Computed values

At the DFT (PBEsol) level, the Mg_Ge defect (4-fold site) in titanite-type CaGe2O5 (No. 15) (25% Mg) shows a net magnetic moment of the simulation cell (spin only) of 2 μB and a largest on-site spin moment of 0.507 μB.
At the PET-OMat-S (machine-learned potential) level, Ga2BP3(010) (No. 8) (5.4 Å film) shows a surface energy of 0.83 J m⁻².